Calculated properties

- Ge2WO5 (P21/c): a photodiode's simulation (drift-diffusion, with HSE06's gap and AMSET on r2SCAN's bands) photodiode 3 dB bandwidth 0.13 GHz, bandwidth-efficiency product (BEP) 0.13 GHz, photodiode saturation current density 11.9 A/cm², QE (λ = 248 nm) 100 %
- HfW7 (P4/mmm, #123): DFT-r2SCAN principal plasma energy ratio ħω_p,mid/ħω_p,max 0.99, solar absorptance α_s (flat surface) 37 %, visible light transmittance of a film 10 nm thick 19 %, localized surface plasmon resonance quality factor −ε_1/ε_2 at 633 nm 0.08, R(633 nm) 59 %, reflectance contrast between polarisations at 633 nm 1 points
- Zr5Au3(111) (P4/mmm, #123): DFT-r2SCAN (remark: perhaps lowered by a distortion) specific surface energy 1.66 J/m²
- HfSeS (P3m1, #156): Boltzmann equation in r2SCAN+D4 relative coherence contribution to the lattice thermal conductivity at room temperature (BTE, r2SCAN) 0.52 %, directionally averaged lattice thermal conductivity κ_L at room temperature from the r2SCAN phonon BTE 10.18 W/(m·K), mean relative phonon linewidth at room temperature (dispersion-corrected r2SCAN) 3.2 %, lowest principal lattice thermal conductivity at room temperature from the phonon Boltzmann equation with r2SCAN force constants 1.70 W/(m·K), lattice thermal conductivity anisotropy κ_max/κ_min at room temperature (dispersion-corrected r2SCAN) 8.5
- ordered ZnTe0.5S0.5 (I-42d, #122): r2SCAN+rVV10 cell volume per atom 23.4 Å³/atom
- Mg3TeO6 (R-3, #148): a photodiode's simulation (drift-diffusion, with HSE06's gap and AMSET on r2SCAN's bands) photodiode 3 dB bandwidth 12.806 GHz, bandwidth-efficiency product (BEP) 12.77 GHz, photodiode saturation current density 1671.5 A/cm², QE (λ = 213 nm) 100 %
- triclinic CuWO4 (P-1, #2): r2SCAN+U ρ 7.73 g cm⁻³, decomposition energy (negative if stable) -7 meV atom⁻¹ [experimental value: density = 7.5 g/cm³ (298 K)]
- Na2FeF5 (C2/c), gap: G0W0, wavelength: 193, period: 100, width: 30, height: 150: Meep, on r2SCAN+U with the gap of VASP's G₀W₀@r2SCAN WGP extinction ratio at 193 nm 0.1 dB, wire-grid polarizer transmittance at 193 nm 96 %
- Ba3ZnIn (Cmcm): DFT-r2SCAN magnetic moment 0.00 μB per atom
- CaSc2Te4 (P2/m, #10): AMSET without the carriers' screening of phonons (r2SCAN's bands fitted to HSE06's, with spin-orbit coupling) relative contribution of polar optical phonons to hole scattering in the pure crystal at room temperature 98 %, p-type power factor anisotropy at room temperature (AMSET, best-axis peak over worst-axis value at the same doping) 4.8, (S²σ)_max for hole doping along the highest-PF axis (AMSET, T = 300 K) 4.7 μW/(cm K²), p-type conductivity at p = 10¹⁹ cm⁻³ and 300 K (AMSET) 139 S/cm, hole drift mobility μ computed using AMSET at a carrier density of 10¹⁹ cm⁻³ and 300 K 87 cm²/(V s)
- Ca3SnSe4 (P4/mmm), (112) surface: r2SCAN+rVV10 specific surface energy 0.61 J/m²
- Mg2IrAl(110) (F-43m, #216): DFT-r2SCAN specific surface energy 1.13 J/m²
- Rh4GeAs3(101) (Pm, #6): DFT-r2SCAN specific surface energy 1.21 J/m²
- Ca2Zr3O8 (C2/m): DFT-r2SCAN phonon thermal conductivity κ_ph in the direction where it is highest, from the Boltzmann equation with r2SCAN at room temperature 7.73 W/(m·K)
- Sr2Cu5Al5 (Cmmm, #65): DFT-r2SCAN cell volume per atom 17.5 Å³/atom
- CuAlTeSe (Cc, #9): r2SCAN+rVV10 max. AOFM for longitudinal acoustic waves 10.13 10⁻¹⁵ s³/kg, max. Brillouin FOM (n⁷p²/ρv) 177.3 10⁻⁹ m² s/kg, pressure coefficient of the mean refractive index -1.44 10⁻³ per GPa, maximum stress-optic constant C 36.6 per TPa
- Lu2MgS4 (Fd-3m): G₀W₀@r2SCAN electron energy at the onset of rapid impact ionization from G0W0 8.22 eV, theoretical G0W0 band gap used for the impact ionization rates 3.70 eV, fast impact ionisation onset E_onset for holes (G₀W₀) 11.5 eV, one-shot GW lifetime of electrons 15 eV above the bottom of the conduction band 0.72 fs
- Ba2SrY2Cu2PtO10 (C2/m, #12): Boltzmann equation in the hybrid HSE06 relative weight of the Wigner coherence term in κ_lat at room temperature (BTE with the HSE06 hybrid functional) 12.36 %, average phonon broadening relative to mode frequency at room temperature from the BTE with the HSE06 hybrid functional 2.27 %
- AgMgGaTe3 (C222_1, #20): a fit to the RPA's screening (on r2SCAN's bands) range-separation parameter 1.14 Å⁻¹
- MgTi3N4 (Pm-3m, #221), spin-orbit: if heavy: DFT-r2SCAN logarithmic average phonon frequency ω_log in r2SCAN, including any spin-orbit correction 38.7 meV, clean-limit λ_L (r2SCAN, SOC-corrected where applicable) 43 nm, ξ_clean (r²SCAN, incl. spin-orbit coupling correction, if any) 208 nm, spread of the SC gap Δ(k) over the FS (r2SCAN, incl. any SOC correction) 115 %, product λ⟨ω²⟩ of EPC constant and mean square phonon frequency in r2SCAN, with any SOC correction 1069 meV², depairing critical current density in the clean limit 26.1 MA/cm²
- HfCu2 (I4/mmm, #139): DFT-r2SCAN cell volume per atom 14.8 Å³/atom
- μ-Ta6Co7: r2SCAN+rVV10 formation energy from the elements -0.14 eV/atom
- CdAlBiTe (R3m, #160): DFT-r2SCAN phonon thermal conductivity κ_ph in the direction where it is highest, from the Boltzmann equation with r2SCAN at room temperature 7.04 W/(m·K)
- V12Ge3Sb (Pmmm, #47): DFT-PBEsol magnetic moment 0.00 μB per atom